Calculated properties

Crystal, Symmetry, System, Functional, Remark, ΔE_f [eV]
CsAlCl₄, "Pnma, no. 62", "neutral point defect v_Al, relative to the pure elements, supercell of 24 atoms", r²SCAN+D3(BJ)-ATM, "doubtful: the cell, or its vacuum, may be too small for this result", 8.49
Sc₃As₂Te, "P6₃/mmc, no. 194", "neutral point defect v_As, relative to the pure elements, supercell of 48 atoms", r²SCAN+D3(BJ)+SOC, doubtful: it includes the strain energy of another functional's geometry, 4.52
Y₃PdAuAgIn₃, "P3, no. 143", "neutral point defect Y_In, relative to the pure elements, supercell of 27 atoms", GGA-PBEsol, -, 0.93
InGaAl₂P₄, "P4̄m2, no. 115", "neutral point defect v_Al (site 1 of 3), relative to the pure elements, supercell of 32 atoms", r²SCAN+D4, -, 5.49
RbAuS₂O₈, "P1̄, no. 2", "neutral point defect v_O (site 1 of 4), relative to the pure elements, supercell of 36 atoms", r²SCAN, -, 1.43
La6P3As2Bi, C2/m, "neutral P-on-As antisite, 36-atom cell, from the pure elements", PET-OMat-S (machine-learned potential), -, 0.00
Ti₆BP₂, "P6̄2m, no. 189", "neutral point defect v_Ti (12-fold site), relative to the pure elements, supercell of 27 atoms", r²SCAN+D3(BJ)-ATM, -, 3.71
TiNbF6, Fm-3m, "neutral Ti-on-Nb antisite, 32-atom cell, from the pure elements", GGA-PBEsol, -, -2.69
Ag₆InSn, "P6̄m2, no. 187", "neutral point defect Sn_Ag (site 1 of 2), relative to the pure elements, supercell of 24 atoms", optB86b-vdW, doubtful: it includes the strain energy of another functional's geometry, 0.52
Ir₂CuAl₄, "R3̄m, no. 166", "neutral point defect v_Al (10-fold site), relative to the pure elements, supercell of 49 atoms", GGA-PBEsol, -, 2.05
Fe7GaN2, Fm-3m, "neutral N vacancy, 40-atom cell, from the pure elements", PET-OMat-S (machine-learned potential), -, 1.08
Zn8SeTe7, Cm, "neutral Zn vacancy (site 2 of 6), 32-atom cell, from the pure elements", r²SCAN+SOC, doubtful: it includes the strain energy of another functional's geometry, 2.29
TeAs₂, "P3̄m1, no. 164", "neutral point defect v_Te (6-fold site), in the tellurium-rich limit, using a cell of 63 atoms", MS-B86bl, doubtful: it includes the strain energy of another functional's geometry, 1.51
MgZnAl₄O₈, "R3m, no. 160", "neutral point defect v_Mg, relative to the pure elements, supercell of 56 atoms", PET-OMat-S (machine-learned potential), -, 8.04
Y3ScIn4N8, Cm, "neutral O interstitial, 32-atom cell, from the pure elements", MACE-MPA-0 (machine-learned potential), -, -0.01
Si2GeSn, Pmm2, "neutral Sn-on-Si antisite (site 2 of 4), 32-atom cell, from the pure elements", vdW-DF3-opt2, doubtful: it includes the strain energy of another functional's geometry, 0.25